DFT results

hexagonal CaRh$_{3}$InGe [P$\bar{6}$m2] / HSE06 / density of states within about 0.2 eV of the Fermi level 0.424 states/eV per atom / shear modulus (Hill average) 51.39 GPa / Young's modulus (Hill average) 135.7 GPa / elastic constant C11 159.4 GPa / elastic constant C12 78.89 GPa / elastic constant C13 115.0 GPa
trigonal LuZr$_{3}$In$_{2}$ [P$\bar{3}$m1] / HSE06 / energy of formation -0.3 eV/atom
ScBiS3 [R3c], +1.6% uniaxial strain along [1-100], other dimensions held / HSE06 / computed smallest direct gap 2.514 eV / energy relative to the unstrained cell 1.566 meV/atom / uniaxial stress, positive in tension 1.351 GPa
tetragonal RbAlSe$_{2}$ [I4/mcm] / PET-OMAD-S (machine-learned potential) (remark: without LO-TO splitting) / top optical phonon 392 cm-1
tetragonal TaRhPtZn [I$\bar{4}$m2] / HSE06 / bulk modulus 242 GPa
cubic CaZrRhAl [F$\bar{4}$3m] / mBJ / hole mass (harmonic mean over directions) 0.438 m_e
monoclinic HfTiS$_{4}$ [C2/c], on the lattice of HfZrS4 / rVV10 / lowest optical phonon at the zone centre (negative if imaginary) -53.55 cm⁻¹
orthorhombic Pb$_{3}$SnS$_{4}$ [Amm2], +1.6% biaxial strain in the (001) plane, other dimensions held / r²SCAN+rVV10 / mean distance to the nearest neighbour 2.648 Å / shortest distance from Pb to its first shell of neighbours 2.664 Å / longest distance from Pb to its first shell of neighbours 3.031 Å
hexagonal RuNi$_{2}$Cu [P$\bar{6}$m2], +1% biaxial strain in the (11-20) plane / HSE03 / density of states within about 0.2 eV of the Fermi level 0.690 states/eV per atom / mean Fermi velocity 4.840 10⁵ m/s / energy relative to the unstrained cell 2.549 meV/atom / mean in-plane stress, positive in tension 3.420 GPa
orthorhombic In$_{3}$P$_{2}$As [C222] / r²SCAN+SOC / hole mass (harmonic mean over directions) 0.114 m_e
orthorhombic TaNbSiGe [Pmm2] / PBEsol / density of states within about 0.2 eV of the Fermi level 0.400 states/eV per atom / mean Fermi velocity 6.429 10⁵ m/s / shear modulus (Hill average) 55.04 GPa / Young's modulus (Hill average) 149.8 GPa / Drude plasma energy (mean over directions) 5.709 eV / resistivity times mean free path, ρλ (mean over directions) 11.46 10⁻¹⁶ Ω m²
Sr2MgAlIn2 [Cm] / PBEsol / density of states within about 0.2 eV of the Fermi level 0.428 states/eV per atom
tetragonal In$_{2}$Al$_{2}$NSb$_{3}$ [P$\bar{4}$m2] / PET-OMAD-S (machine-learned potential) / lowest optical phonon at the zone centre (negative if imaginary) 41.77 cm⁻¹
chalcopyrite AgAlS2 [I-42d], -1.2% biaxial strain in the (110) plane / r2SCAN / energy relative to the unstrained cell 2.087 meV/atom / mean in-plane stress, positive in tension -1.281 GPa
CaZnO2 [P-4m2] / r2SCAN / energy of formation -2.3 eV/atom
tetragonal Sr$_{4}$ZnO$_{5}$ [I4/mmm] / r2SCAN / density 5.168 g/cm³ / mean distance to the nearest neighbour 2.318 Å / lattice constant a 3.599 Å / lattice constant c 24.60 Å / mean distance from the Zn site to its 6 nearest neighbours 2.395 Å